Calculated properties

hybrid DFT (HSE06) run on HfNbTa2C4 [P2/m] finished: D(E) averaged from about 0.2 eV below to about 0.2 eV above EF = 0.242 states/eV per atom